With r2SCAN+rVV10, we obtain for MeSH adsorbed on Si(100)-(2×1), with one Cl on each dimer atom (molecularly adsorbed at 0.85 per nm²) a surface distortion energy of 0.00 eV, an energy cost of distorting the adsorbate from its free geometry to its adsorbed geometry of 0.00 eV, an interaction energy (E_int) of the distorted fragments, adsorbate and surface of -0.23 eV, a dispersion component of the adsorption energy from the nonlocal correlation functional of -0.13 eV, a change in vibrational zero-point energy (ZPE) due to adsorption of 0.02 eV and a highest adsorbate harmonic frequency of 3138 cm⁻¹.
With r2SCAN+rVV10, we obtain for TiCl4 on unpassivated amorphous HfO2 (molecularly adsorbed at 0.84 per nm²) (remark: partly dissociated, with a bond stretched by over 18%; one small patch, and a learned potential made the glass) a surface distortion energy of 2.69 eV, an energy cost of distorting the adsorbate from its free geometry to its adsorbed geometry of 3.49 eV, an interaction energy (E_int) of the distorted fragments, adsorbate and surface of -9.35 eV, a dispersion component of the adsorption energy from the nonlocal correlation functional of -0.59 eV, a change in vibrational zero-point energy (ZPE) due to adsorption of 0.03 eV and a highest adsorbate harmonic frequency of 680 cm⁻¹.
With r2SCAN+rVV10, we obtain for SiMe4 adsorbed on bare W(110) (coverage 0.88 per nm², intact) a surface distortion energy of 0.05 eV, an energy cost of distorting the adsorbate from its free geometry to its adsorbed geometry of 0.07 eV, an interaction energy (E_int) of the distorted fragments, adsorbate and surface of -0.67 eV and a dispersion component of the adsorption energy from the nonlocal correlation functional of -0.45 eV.
With r2SCAN+rVV10, we obtain for atomic Cl adsorbed on GaN(0001), with three F for every four top Ga atoms (θ = 0.95 nm⁻²) (remark: a self-trapped state could be lower; the gap nearly closes, so it's sensitive to the cell and method; the slab has an unscreened polarization field; a bond of the surface opens) a surface distortion energy of 1.23 eV, an interaction energy (E_int) of the distorted fragments, adsorbate and surface of -3.09 eV, a dispersion component of the adsorption energy from the nonlocal correlation functional of -0.23 eV, a change in vibrational zero-point energy (ZPE) due to adsorption of 0.03 eV and a highest adsorbate harmonic frequency of 292 cm⁻¹.
With r2SCAN+rVV10, we obtain for benzotriazole adsorbed on bare α-Al2O3(0001) (molecularly adsorbed at 0.73 per nm²) a surface distortion energy of 0.64 eV, an energy cost of distorting the adsorbate from its free geometry to its adsorbed geometry of 0.19 eV, an interaction energy (E_int) of the distorted fragments, adsorbate and surface of -2.89 eV and a dispersion component of the adsorption energy from the nonlocal correlation functional of -0.28 eV.
With r2SCAN+rVV10, we obtain for W(NtBu)2(NMe2)2 adsorbed on a free monolayer of h-BN (molecularly adsorbed at 0.74 per nm²) a surface distortion energy of 0.00 eV, an energy cost of distorting the adsorbate from its free geometry to its adsorbed geometry of 0.01 eV, an interaction energy (E_int) of the distorted fragments, adsorbate and surface of -0.76 eV and a dispersion component of the adsorption energy from the nonlocal correlation functional of -0.59 eV.
With r2SCAN+rVV10, we obtain for WF6 adsorbed on bare Rh(111) (coverage 1.01 per nm², intact) a surface distortion energy of 0.13 eV, an energy cost of distorting the adsorbate from its free geometry to its adsorbed geometry of 4.56 eV, an interaction energy (E_int) of the distorted fragments, adsorbate and surface of -5.45 eV and a dispersion component of the adsorption energy from the nonlocal correlation functional of -0.58 eV.
Calculations on CH4 on unpassivated amorphous InGaZnO4 (molecularly adsorbed at 0.86 per nm²) with r2SCAN+rVV10 (remark: one small patch, and a learned potential made the glass) yield a surface distortion energy of 0.03 eV, an energy cost of distorting the adsorbate from its free geometry to its adsorbed geometry of 0.03 eV, an interaction energy (E_int) of the distorted fragments, adsorbate and surface of -0.47 eV, a dispersion component of the adsorption energy from the nonlocal correlation functional of -0.13 eV, a change in vibrational zero-point energy (ZPE) due to adsorption of 0.03 eV and a highest adsorbate harmonic frequency of 3144 cm⁻¹.
Calculations on Pt(MeCp)Me3 adsorbed on bare monoclinic ZrO2(-111) (coverage 0.75 per nm², intact) with r2SCAN+rVV10 yield a surface distortion energy of 0.11 eV, an energy cost of distorting the adsorbate from its free geometry to its adsorbed geometry of 0.12 eV, an interaction energy (E_int) of the distorted fragments, adsorbate and surface of -1.31 eV and a dispersion component of the adsorption energy from the nonlocal correlation functional of -0.62 eV.
With r2SCAN+rVV10, we obtain for HCl on clean RuAl(110) (molecularly adsorbed at 1.00 per nm²) (remark: at best metastable, as a reacted form is lower in r2SCAN+rVV10) a surface distortion energy of 0.04 eV, an energy cost of distorting the adsorbate from its free geometry to its adsorbed geometry of 0.00 eV, an interaction energy (E_int) of the distorted fragments, adsorbate and surface of -0.53 eV, a dispersion component of the adsorption energy from the nonlocal correlation functional of -0.16 eV, a change in vibrational zero-point energy (ZPE) due to adsorption of 0.04 eV and a highest adsorbate harmonic frequency of 2821 cm⁻¹.
Calculations on SiH2I2/c-TaN(100), clean surface, distorted (molecularly adsorbed at 0.65 per nm²) with r2SCAN+rVV10 (remark: the thin slab distorts; the surface is metastable, as it has a lower form; at best metastable, as a reacted form is lower in r2SCAN+rVV10) yield a surface distortion energy of 0.64 eV, an energy cost of distorting the adsorbate from its free geometry to its adsorbed geometry of 2.57 eV, an interaction energy (E_int) of the distorted fragments, adsorbate and surface of -5.92 eV, a dispersion component of the adsorption energy from the nonlocal correlation functional of -0.58 eV, a change in vibrational zero-point energy (ZPE) due to adsorption of 0.02 eV and a highest adsorbate harmonic frequency of 2264 cm⁻¹.
With r2SCAN+rVV10, we obtain for HfCl4(ads) on Si0.5Ge0.5(100)-(2×1)-Cl, with two Cl per dimer, one on each atom (molecularly adsorbed at 0.82 per nm²) (remark: one random arrangement of the alloy) a surface distortion energy of 0.01 eV, an energy cost of distorting the adsorbate from its free geometry to its adsorbed geometry of 0.02 eV, an interaction energy (E_int) of the distorted fragments, adsorbate and surface of -0.39 eV, a dispersion component of the adsorption energy from the nonlocal correlation functional of -0.26 eV, a change in vibrational zero-point energy (ZPE) due to adsorption of 0.01 eV and a highest adsorbate harmonic frequency of 396 cm⁻¹.
Calculations on BCl3 adsorbed on Ge(100)-(2×1), with one H on each dimer atom (coverage 0.78 per nm², intact) with r2SCAN+rVV10 yield a surface distortion energy of 0.15 eV, an energy cost of distorting the adsorbate from its free geometry to its adsorbed geometry of 0.58 eV, an interaction energy (E_int) of the distorted fragments, adsorbate and surface of -1.02 eV, a dispersion component of the adsorption energy from the nonlocal correlation functional of -0.31 eV, a change in vibrational zero-point energy (ZPE) due to adsorption of 0.01 eV and a highest adsorbate harmonic frequency of 820 cm⁻¹.
Calculations on BuSH adsorbed on bare Ir(111) (coverage 0.98 per nm², intact) with r2SCAN+rVV10 yield a surface distortion energy of 0.12 eV, an energy cost of distorting the adsorbate from its free geometry to its adsorbed geometry of 0.07 eV, an interaction energy (E_int) of the distorted fragments, adsorbate and surface of -2.13 eV and a dispersion component of the adsorption energy from the nonlocal correlation functional of -0.62 eV.
Calculations on CO adsorbed on bare rutile TiO2(110) (coverage 0.87 per nm², intact) with r2SCAN+rVV10 yield a surface distortion energy of 0.07 eV, an energy cost of distorting the adsorbate from its free geometry to its adsorbed geometry of 0.00 eV, an interaction energy (E_int) of the distorted fragments, adsorbate and surface of -0.64 eV, a dispersion component of the adsorption energy from the nonlocal correlation functional of -0.14 eV, a change in vibrational zero-point energy (ZPE) due to adsorption of 0.05 eV and a highest adsorbate harmonic frequency of 2244 cm⁻¹.
Calculations on Hf(NMe2)4 adsorbed on TiN(111), with a full layer of NH in the places of the next N (molecularly adsorbed at 0.68 per nm²) with r2SCAN+rVV10 (remark: an idealized termination) yield a surface distortion energy of 0.03 eV, an energy cost of distorting the adsorbate from its free geometry to its adsorbed geometry of 0.13 eV, an interaction energy (E_int) of the distorted fragments, adsorbate and surface of -1.02 eV and a dispersion component of the adsorption energy from the nonlocal correlation functional of -0.74 eV.
With r2SCAN+rVV10, we obtain for benzene adsorbed on β-Si3N4(0001) with 6.0 F and 6.0 NH per nm² (molecularly adsorbed at 0.67 per nm²) a surface distortion energy of 0.01 eV, an energy cost of distorting the adsorbate from its free geometry to its adsorbed geometry of 0.00 eV, an interaction energy (E_int) of the distorted fragments, adsorbate and surface of -0.43 eV and a dispersion component of the adsorption energy from the nonlocal correlation functional of -0.27 eV.
With r2SCAN+rVV10, we obtain for H2S/H(1 ML, fcc)/Ru(0001) (molecularly adsorbed at 0.99 per nm²) a surface distortion energy of 0.00 eV, an energy cost of distorting the adsorbate from its free geometry to its adsorbed geometry of 0.00 eV, an interaction energy (E_int) of the distorted fragments, adsorbate and surface of -0.21 eV, a dispersion component of the adsorption energy from the nonlocal correlation functional of -0.14 eV, a change in vibrational zero-point energy (ZPE) due to adsorption of 0.02 eV and a highest adsorbate harmonic frequency of 2699 cm⁻¹.
With r2SCAN+rVV10, we obtain for HexSH adsorbed on bare α-MoO3(010) (molecularly adsorbed at 0.77 per nm²) (remark: the gap nearly closes, so it's sensitive to the cell and method) a surface distortion energy of 0.02 eV, an energy cost of distorting the adsorbate from its free geometry to its adsorbed geometry of 0.03 eV, an interaction energy (E_int) of the distorted fragments, adsorbate and surface of -0.58 eV and a dispersion component of the adsorption energy from the nonlocal correlation functional of -0.38 eV.
With r2SCAN+rVV10, we obtain for AlMe2Cl adsorbed on AlN(0001), with OH on three in four of the top Al atoms and H2O on the rest (molecularly adsorbed at 1.00 per nm²) (remark: the slab has an unscreened polarization field; the surface is metastable, as it has a lower form) a surface distortion energy of 0.88 eV, an energy cost of distorting the adsorbate from its free geometry to its adsorbed geometry of 0.74 eV, an interaction energy (E_int) of the distorted fragments, adsorbate and surface of -3.40 eV and a dispersion component of the adsorption energy from the nonlocal correlation functional of -0.35 eV.
Calculations on atomic Cl adsorbed on the clean TiC(100) surface (θ = 0.82 nm⁻²) with r2SCAN+rVV10 yield a surface distortion energy of 0.49 eV, an interaction energy (E_int) of the distorted fragments, adsorbate and surface of -3.22 eV, a dispersion component of the adsorption energy from the nonlocal correlation functional of -0.12 eV, a change in vibrational zero-point energy (ZPE) due to adsorption of 0.03 eV and a highest adsorbate harmonic frequency of 343 cm⁻¹.
With r2SCAN+rVV10, we obtain for GaMe3 adsorbed on bare NiSi(010), in the setting Pnma, whose b is the shortest axis (molecularly adsorbed at 0.89 per nm²) (remark: the thin slab distorts; the surface is metastable, as it has a lower form; at best metastable, as a reacted form is lower in r2SCAN+rVV10) a surface distortion energy of 0.38 eV, an energy cost of distorting the adsorbate from its free geometry to its adsorbed geometry of 1.42 eV, an interaction energy (E_int) of the distorted fragments, adsorbate and surface of -2.94 eV and a dispersion component of the adsorption energy from the nonlocal correlation functional of -0.47 eV.
With r2SCAN+rVV10, we obtain for HF adsorbed on the bare (0001) facet of Re (molecularly adsorbed at 0.95 per nm²) a surface distortion energy of 0.01 eV, an energy cost of distorting the adsorbate from its free geometry to its adsorbed geometry of 0.02 eV, an interaction energy (E_int) of the distorted fragments, adsorbate and surface of -0.36 eV, a dispersion component of the adsorption energy from the nonlocal correlation functional of -0.11 eV, a change in vibrational zero-point energy (ZPE) due to adsorption of 0.03 eV and a highest adsorbate harmonic frequency of 3594 cm⁻¹.
With r2SCAN+rVV10, we obtain for GaMe2(OiPr) adsorbed on bare Cu(111) (coverage 0.67 per nm², intact) a surface distortion energy of 0.07 eV, an energy cost of distorting the adsorbate from its free geometry to its adsorbed geometry of 1.14 eV, an interaction energy (E_int) of the distorted fragments, adsorbate and surface of -2.87 eV and a dispersion component of the adsorption energy from the nonlocal correlation functional of -0.68 eV.